Relaxed structures from a DFT study of interstitial Cu at the P core of the perfect 60° dislocation in InP (F-43m)

They can include metastable forms and reference structures, such as a clean host or a free molecule. Learned potentials proposed many of the starting structures, and made any amorphous part.

The defect in the dipole's cell (CuIn288P288, charge +2, net moment 1 μB), relaxed in r2SCAN:
577
Lattice="19.6787 -20.5315 -0.9592 23.5939 20.5315 0.4259 0 0 16.707" pbc="T T T"
P 25.765 -0.481 -0.308
P 23.938 -3.861 -0.025
In 19.1 -2.99 -0.024
In 26.349 -2.998 -0.025
In 24.001 -16.682 0.145
P 21.716 -7.269 0.139
In 24.123 -6.423 0.118
P 16.754 -3.901 0.068
P 31.57 -3.571 0.107
P 21.544 -17.55 0.162
In 16.818 -16.695 0.239
P 24.151 -14.113 0.206
In 19.351 -13.252 0.243
In 26.587 -13.258 0.247
P 26.646 -10.676 0.214
In 21.785 -9.832 0.204
P 29.087 -7.188 0.166
In 16.928 -6.452 0.21
In 31.514 -6.223 0.212
P 16.959 -14.142 0.31
P 19.383 -10.694 0.251
In 29.076 -9.795 0.253
P 14.587 -7.402 0.333
In 14.644 -9.929 0.35
In 12.149 -3.49 0.37
In 34.195 -2.894 0.405
P 12.241 -10.716 0.504
P 11.656 -0.972 0.534
P 42.167 -0.479 0.533
In 9.805 -6.691 0.618
In 37.465 0.437 0.594
P 7.388 -7.363 0.718
P 34.997 -0.419 0.682
P 38.009 2.956 0.746
P 9.784 -4.193 0.776
In 5.318 -2.964 0.826
In 33.456 4.05 0.923
In 35.858 7.295 0.863
P 5.97 -0.445 1.008
In 1.358 0.447 1.016
P 33.446 6.557 0.979
P 31.099 3.168 1.055
In 31.007 10.649 1.07
In 8.37 0.492 1.169
P 9.204 2.925 1.241
In 28.664 7.33 1.157
P 28.612 9.854 1.182
P 11.78 6.269 1.319
P 26.316 6.407 1.299
P 14.211 9.828 1.286
P 21.489 9.807 1.34
In 16.65 10.673 1.339
In 23.888 10.681 1.29
P 23.942 13.237 1.317
P 16.721 13.254 1.331
In 26.332 14.134 1.251
P 26.513 16.689 1.33
In 11.792 3.646 1.383
In 26.458 3.865 1.361
P 19.132 6.39 1.412
In 14.204 7.22 1.363
In 21.538 7.249 1.38
In 19.166 14.089 1.356
P 19.39 16.652 1.414
In 21.846 17.539 1.403
P 24.117 2.947 1.491
P 16.891 2.956 1.525
In 19.303 3.833 1.517
P 29.321 -0.429 1.733
P 15.031 -0.539 1.773
P 22.185 -0.474 1.796
In 17.383 0.427 1.758
In 24.548 0.419 1.754
In 22.685 -3.003 2.047
In 31.424 0.849 2.026
P 20.299 -3.864 2.09
P 27.679 -3.812 2.099
In 30.119 -2.901 2.137
P 25.376 -7.261 2.22
In 20.501 -6.42 2.228
In 27.795 -6.388 2.239
In 15.594 -3.045 2.154
P 17.956 -17.584 2.313
In 20.375 -16.675 2.261
P 20.535 -14.116 2.322
In 22.952 -13.253 2.3
P 22.998 -10.686 2.293
In 18.197 -9.841 2.349
In 25.418 -9.836 2.301
P 18.117 -7.288 2.307
P 32.726 -7.164 2.322
In 15.816 -13.263 2.412
P 30.278 -10.719 2.354
P 13.383 -4.193 2.411
P 15.818 -10.725 2.45
In 13.419 -6.705 2.469
In 35.197 -6.39 2.456
P 35.382 -3.813 2.497
In 37.896 -2.994 2.543
In 11.044 -9.943 2.622
In 41.025 0.421 2.621
P 11.013 -7.428 2.695
P 38.57 -0.49 2.664
In 6.256 -6.486 2.822
In 8.667 -3.224 2.848
P 11.484 -0.925 2.84
In 34.051 0.675 2.812
In 36.957 3.922 2.848
P 6.29 -3.944 2.914
P 37.014 6.45 2.942
P 34.567 3.155 2.99
P 2.448 -0.44 3.126
In 4.899 0.471 3.142
In 32.261 7.354 3.083
P 32.214 9.868 3.146
P 9.35 -0.742 3.161
P 5.486 2.991 3.218
In 29.924 4.032 3.157
P 29.872 6.54 3.232
In 7.977 3.828 3.317
P 8.106 6.396 3.314
In 27.439 10.702 3.283
P 27.457 13.24 3.332
In 10.565 7.203 3.388
In 25.122 7.266 3.392
P 17.865 9.81 3.433
P 25.064 9.814 3.374
In 13.006 10.748 3.358
In 20.287 10.663 3.43
P 20.357 13.227 3.439
In 22.773 14.103 3.415
In 25.417 17.576 3.442
P 13.141 2.901 3.527
P 27.654 2.997 3.455
P 15.463 6.38 3.47
P 22.743 6.385 3.471
In 17.893 7.239 3.489
P 22.998 16.66 3.48
P 20.533 2.958 3.625
In 15.6 3.809 3.581
In 22.915 3.834 3.567
In 13.657 0.4 3.699
In 28.087 0.489 3.787
P 18.576 -0.464 3.884
P 25.77 -0.482 3.875
In 20.954 0.423 3.855
P 23.942 -3.864 4.16
In 19.088 -2.989 4.167
In 26.353 -2.999 4.156
P 21.718 -7.274 4.322
P 29.089 -7.199 4.343
In 24.125 -6.426 4.299
P 16.736 -3.885 4.279
P 31.571 -3.576 4.283
In 12.037 -3.256 4.304
P 21.526 -17.548 4.351
In 16.825 -16.698 4.413
In 23.98 -16.666 4.358
P 24.146 -14.104 4.396
In 19.356 -13.258 4.42
P 19.386 -10.698 4.433
P 26.648 -10.692 4.401
In 21.788 -9.838 4.384
In 29.077 -9.81 4.433
In 16.92 -6.438 4.397
In 31.514 -6.23 4.388
P 16.963 -14.145 4.49
In 26.592 -13.278 4.457
In 14.641 -9.915 4.566
P 14.583 -7.387 4.587
In 34.195 -2.897 4.578
P 12.241 -10.712 4.703
P 42.124 -0.479 4.711
In 9.825 -6.59 4.79
In 37.472 0.435 4.757
P 7.416 -7.326 4.892
P 9.759 -4.065 4.925
P 35.004 -0.423 4.854
P 38.014 2.954 4.919
In 5.341 -2.949 5.047
In 33.457 4.051 5.1
In 35.859 7.298 5.051
P 6.097 -0.461 5.186
In 1.292 0.456 5.21
P 31.1 3.168 5.232
P 33.447 6.558 5.154
In 31.022 10.68 5.248
In 8.618 0.41 5.343
In 28.671 7.343 5.335
P 9.236 2.91 5.394
P 28.627 9.869 5.356
In 26.332 14.136 5.437
In 26.461 3.869 5.537
P 11.78 6.287 5.499
P 26.323 6.413 5.475
In 14.204 7.225 5.545
P 14.21 9.831 5.462
P 21.486 9.804 5.517
In 16.649 10.674 5.515
In 23.884 10.68 5.469
P 23.941 13.237 5.495
P 16.719 13.254 5.505
In 19.164 14.088 5.529
P 26.53 16.689 5.518
In 11.792 3.675 5.584
P 19.123 6.383 5.586
In 21.53 7.244 5.556
P 19.384 16.65 5.585
In 21.838 17.534 5.571
P 24.121 2.949 5.666
P 16.866 2.96 5.697
In 19.286 3.823 5.693
P 14.848 -0.519 5.857
P 29.325 -0.43 5.912
In 17.25 0.414 5.891
In 24.544 0.421 5.93
P 22.18 -0.474 5.968
In 22.68 -3.002 6.225
In 31.431 0.847 6.198
P 20.294 -3.862 6.272
P 27.682 -3.815 6.277
In 15.467 -3.023 6.314
In 30.122 -2.903 6.313
In 20.368 -16.672 6.448
P 25.379 -7.265 6.4
In 20.499 -6.418 6.406
In 27.798 -6.391 6.415
P 17.95 -17.588 6.493
P 20.533 -14.115 6.505
In 22.95 -13.252 6.49
P 22.999 -10.686 6.476
P 30.277 -10.733 6.535
In 18.199 -9.835 6.526
In 25.421 -9.841 6.482
P 18.116 -7.282 6.488
P 32.723 -7.169 6.498
P 13.149 -3.938 6.523
In 15.819 -13.266 6.594
P 15.825 -10.729 6.643
In 13.338 -6.48 6.624
In 35.194 -6.394 6.631
P 35.377 -3.816 6.672
In 37.889 -2.998 6.717
In 11.039 -9.878 6.798
P 38.547 -0.492 6.841
In 40.991 0.422 6.8
P 10.982 -7.354 6.885
In 6.267 -6.463 6.998
In 34.059 0.674 6.984
In 36.96 3.914 7.023
P 6.346 -3.93 7.114
In 8.73 -3.15 7.091
P 37.019 6.443 7.12
P 34.568 3.156 7.166
P 2.427 -0.448 7.276
In 4.898 0.442 7.258
In 29.926 4.036 7.333
In 32.268 7.363 7.256
P 32.223 9.877 7.317
P 5.493 2.96 7.393
P 29.878 6.545 7.408
P 9.343 -0.692 7.498
In 8.013 3.717 7.534
P 8.12 6.321 7.502
P 25.068 9.815 7.548
In 13.002 10.742 7.537
In 27.445 10.705 7.457
P 27.469 13.243 7.509
P 27.656 3 7.631
P 15.463 6.385 7.649
P 22.744 6.384 7.644
In 10.561 7.184 7.582
In 25.123 7.266 7.566
P 17.862 9.81 7.609
In 20.283 10.661 7.606
P 20.35 13.224 7.615
In 22.765 14.098 7.59
In 25.393 17.574 7.607
P 13.145 2.896 7.699
In 22.912 3.832 7.74
In 17.892 7.24 7.666
P 22.98 16.653 7.651
P 20.53 2.959 7.795
In 15.583 3.814 7.76
In 13.615 0.371 7.908
P 18.527 -0.456 8.014
P 25.768 -0.481 8.049
In 20.916 0.418 8.007
In 28.086 0.491 7.963
P 23.941 -3.86 8.334
In 19.039 -2.979 8.32
In 26.352 -2.998 8.331
P 16.679 -3.865 8.42
P 11.364 -0.732 8.389
P 21.533 -17.558 8.527
In 23.999 -16.689 8.535
P 21.719 -7.269 8.498
P 29.089 -7.199 8.519
In 24.125 -6.422 8.473
P 31.572 -3.576 8.46
In 16.821 -16.705 8.592
P 24.153 -14.121 8.574
In 19.354 -13.255 8.599
In 26.603 -13.303 8.623
P 19.388 -10.696 8.608
P 26.653 -10.709 8.575
In 21.787 -9.832 8.56
In 29.076 -9.81 8.606
In 16.896 -6.417 8.563
In 31.514 -6.23 8.564
P 16.965 -14.152 8.668
In 14.619 -9.848 8.715
P 14.534 -7.308 8.706
In 11.999 -3.193 8.695
In 34.196 -2.897 8.756
P 12.238 -10.698 8.861
P 42.102 -0.485 8.877
In 37.469 0.431 8.944
In 9.777 -6.55 9.003
P 35 -0.423 9.034
P 7.397 -7.362 9.062
P 38.011 2.95 9.098
P 9.699 -4.045 9.215
In 5.272 -2.997 9.225
In 35.86 7.31 9.216
In 33.458 4.059 9.276
P 33.448 6.567 9.332
P 5.888 -0.513 9.359
In 1.265 0.454 9.354
P 31.102 3.173 9.409
In 31.019 10.656 9.421
In 28.666 7.333 9.509
P 28.621 9.856 9.531
P 9.24 2.735 9.616
P 26.317 6.406 9.65
P 14.207 9.825 9.639
In 23.882 10.671 9.644
In 26.318 14.111 9.611
In 26.456 3.863 9.713
P 11.781 6.245 9.68
In 14.195 7.216 9.724
In 21.536 7.245 9.73
P 21.485 9.802 9.691
In 16.645 10.671 9.692
P 23.928 13.225 9.67
P 16.714 13.251 9.682
In 19.158 14.085 9.705
P 26.476 16.657 9.686
In 21.824 17.529 9.742
In 8.393 0.184 9.843
P 24.114 2.946 9.841
In 11.774 3.602 9.769
P 19.132 6.39 9.759
P 19.373 16.647 9.761
P 16.888 2.969 9.862
In 19.297 3.832 9.865
P 14.914 -0.489 10.067
P 22.156 -0.472 10.129
P 29.326 -0.427 10.087
In 17.29 0.422 10.076
In 24.527 0.416 10.098
P 20.271 -3.855 10.424
In 22.661 -2.999 10.389
In 31.429 0.854 10.381
P 27.683 -3.812 10.452
In 15.486 -2.991 10.498
In 30.123 -2.9 10.49
Cu 10.911 -0.649 10.523
In 20.367 -16.679 10.619
P 23 -10.685 10.647
In 25.421 -9.837 10.645
P 18.105 -7.276 10.645
P 25.38 -7.262 10.57
In 20.488 -6.41 10.572
In 27.798 -6.389 10.589
P 17.951 -17.593 10.67
P 20.534 -14.12 10.678
In 22.948 -13.25 10.655
P 30.279 -10.727 10.709
In 18.193 -9.829 10.694
P 32.725 -7.164 10.676
In 15.813 -13.253 10.755
P 15.814 -10.711 10.781
In 13.352 -6.5 10.819
In 35.197 -6.391 10.809
P 13.203 -3.971 10.784
P 35.379 -3.814 10.851
In 37.893 -2.997 10.898
In 11.04 -9.899 10.966
P 10.997 -7.383 11.039
P 38.56 -0.494 11.023
In 41.011 0.415 10.988
In 6.266 -6.511 11.168
In 34.057 0.676 11.164
In 36.958 3.919 11.198
P 6.332 -3.997 11.262
In 8.619 -2.915 11.34
P 34.568 3.158 11.341
P 37.016 6.448 11.287
In 4.72 0.438 11.386
In 32.265 7.364 11.437
P 2.303 -0.457 11.464
In 29.924 4.038 11.509
P 32.218 9.879 11.502
P 5.5 2.924 11.579
P 29.875 6.546 11.586
In 27.439 10.689 11.632
In 8.042 3.699 11.662
P 8.127 6.309 11.679
In 10.57 7.19 11.738
In 25.12 7.26 11.743
P 25.062 9.805 11.725
In 13.005 10.749 11.71
P 27.458 13.222 11.683
P 27.654 3 11.807
P 15.486 6.406 11.824
P 22.741 6.381 11.823
In 17.909 7.253 11.839
P 17.869 9.82 11.785
In 20.289 10.664 11.781
P 20.346 13.225 11.792
In 22.759 14.092 11.765
P 22.953 16.647 11.83
In 25.361 17.552 11.779
P 13.212 2.911 11.878
In 15.625 3.837 11.922
In 22.911 3.83 11.919
P 20.529 2.959 11.974
In 28.081 0.491 12.134
P 18.543 -0.454 12.211
P 25.762 -0.48 12.217
In 13.765 0.398 12.173
In 20.927 0.42 12.191
P 23.934 -3.859 12.498
In 19.059 -2.978 12.499
In 26.346 -2.997 12.502
P 7.898 -0.59 12.494
In 24.121 -6.421 12.643
P 16.706 -3.875 12.59
P 31.573 -3.572 12.638
P 11.56 -0.684 12.592
P 21.527 -17.55 12.706
In 23.986 -16.674 12.678
P 24.147 -14.109 12.742
P 26.65 -10.688 12.742
In 21.784 -9.831 12.729
P 21.714 -7.268 12.664
P 29.09 -7.194 12.696
In 16.911 -6.425 12.736
In 31.516 -6.226 12.741
In 16.82 -16.701 12.764
P 16.961 -14.147 12.829
In 19.352 -13.255 12.768
In 26.591 -13.274 12.77
P 19.385 -10.696 12.775
In 29.078 -9.804 12.779
In 14.632 -9.892 12.883
P 14.566 -7.361 12.87
In 12.044 -3.145 12.909
In 34.199 -2.895 12.934
P 12.242 -10.714 13.031
In 9.799 -6.577 13.132
P 42.109 -0.48 13.083
In 37.475 0.433 13.121
P 35.006 -0.421 13.21
P 7.405 -7.343 13.255
P 9.755 -4.066 13.265
In 5.223 -3.104 13.336
P 38.01 2.953 13.273
P 5.876 -0.626 13.381
In 35.859 7.297 13.392
In 33.456 4.053 13.452
P 33.446 6.559 13.507
In 1.27 0.46 13.587
P 31.099 3.169 13.584
In 31.019 10.669 13.609
In 28.668 7.339 13.689
P 28.623 9.864 13.712
P 9.428 2.998 13.802
P 26.32 6.411 13.829
P 14.229 9.866 13.818
In 23.876 10.661 13.821
P 23.915 13.212 13.848
In 26.304 14.078 13.783
In 9.756 0.48 13.893
In 11.92 3.775 13.92
In 26.459 3.868 13.891
P 11.838 6.361 13.857
P 19.128 6.388 13.94
In 21.533 7.242 13.91
In 14.249 7.273 13.897
P 21.479 9.798 13.87
In 16.665 10.693 13.87
P 16.724 13.268 13.861
In 19.168 14.094 13.886
P 26.433 16.62 13.863
P 19.378 16.654 13.945
In 21.829 17.534 13.934
P 24.118 2.949 14.019
P 16.888 2.959 14.048
In 19.297 3.831 14.048
P 14.994 -0.522 14.327
P 22.176 -0.472 14.307
P 29.32 -0.428 14.261
In 17.351 0.423 14.306
In 24.541 0.42 14.275
In 31.427 0.847 14.547
P 20.293 -3.861 14.598
P 27.677 -3.811 14.626
In 22.678 -3 14.566
P 25.375 -7.257 14.744
In 20.499 -6.416 14.749
In 15.55 -3.023 14.691
In 30.118 -2.9 14.665
P 17.947 -17.582 14.848
In 20.364 -16.668 14.798
In 22.946 -13.247 14.829
P 22.995 -10.681 14.821
In 25.416 -9.831 14.82
P 18.117 -7.286 14.819
In 27.795 -6.387 14.765
P 20.529 -14.111 14.854
In 15.818 -13.273 14.93
P 30.282 -10.705 14.889
In 18.199 -9.839 14.868
P 32.728 -7.156 14.855
P 13.274 -4.057 14.916
P 15.825 -10.736 14.954
In 13.376 -6.586 14.971
In 35.2 -6.386 14.989
P 35.382 -3.81 15.031
In 11.043 -9.918 15.134
In 37.896 -2.993 15.082
P 10.996 -7.4 15.195
P 38.557 -0.488 15.208
In 41.006 0.423 15.181
In 34.054 0.674 15.338
In 6.29 -6.432 15.355
P 6.389 -3.88 15.436
In 8.808 -3.154 15.427
In 36.957 3.915 15.376
P 34.566 3.154 15.518
P 37.016 6.443 15.466
P 2.488 -0.454 15.614
In 4.97 0.466 15.574
In 32.264 7.354 15.613
P 5.54 2.984 15.71
In 29.924 4.032 15.686
P 32.22 9.867 15.678
In 8.044 3.819 15.82
P 8.124 6.393 15.833
P 29.874 6.54 15.763
In 27.452 10.717 15.812
In 10.578 7.221 15.921
In 25.127 7.273 15.921
P 25.075 9.823 15.903
In 13.011 10.759 15.892
P 27.487 13.26 15.863
In 22.766 14.097 15.946
P 27.653 2.998 15.985
P 15.471 6.374 16.004
P 22.748 6.391 16.001
In 17.897 7.238 16.021
P 17.865 9.809 15.964
In 20.286 10.661 15.961
P 20.352 13.224 15.971
P 22.979 16.655 16.011
In 25.39 17.573 15.965
P 13.169 2.847 16.066
In 15.608 3.796 16.113
In 22.919 3.839 16.097
P 9.745 -0.78 16.155
P 20.539 2.961 16.154
In 28.083 0.49 16.314
P 18.606 -0.464 16.409
In 13.768 0.345 16.378
In 20.975 0.426 16.379
